At the PBEsol level, HfTiN (Cmmm) (-2% uniaxial strain along [010]) shows an a-axis length of 6.980 Å, a b-axis lattice constant of 7.341 Å, a lattice parameter c of 3.138 Å, a mass per unit volume of 9.930 g cm⁻³, a mean distance to the closest neighbouring atom of 2.113 Å and a shortest N–neighbor distance in the first coordination shell of 2.097 Å.

At the PBEsol level, ordered Hf0.5Zr0.5Si (P21/c, no. 14) shows an a-axis length of 6.452 Å, a b-axis lattice constant of 6.882 Å, a lattice parameter c of 6.453 Å, a mass per unit volume of 7.969 g cm⁻³, a mean distance to the closest neighbouring atom of 2.576 Å and a lattice parameter β (conventional cell) of 108.6 °.

According to PBEsol, Cd3SeTe2 (Imm2, no. 44) (pressurized to 4 GPa) has an a-axis length of 4.383 Å, a b-axis lattice constant of 13.14 Å, a lattice parameter c of 6.156 Å, a mass per unit volume of 6.292 g cm⁻³, a mean distance to the closest neighbouring atom of 2.625 Å and a shortest Se–neighbor distance in the first coordination shell of 2.571 Å.

According to PBE, Li2RhPtGa4 (R-3m, no. 166) ((0001) in-plane biaxial strain of +2%) has an a-axis length of 4.428 Å, a lattice parameter c of 21.08 Å, a mass per unit volume of 8.223 g cm⁻³, a mean distance to the closest neighbouring atom of 2.611 Å, a shortest Rh–neighbor distance in the first coordination shell of 2.594 Å and a longest Rh–X distance (X = first-shell neighbor) of 2.688 Å.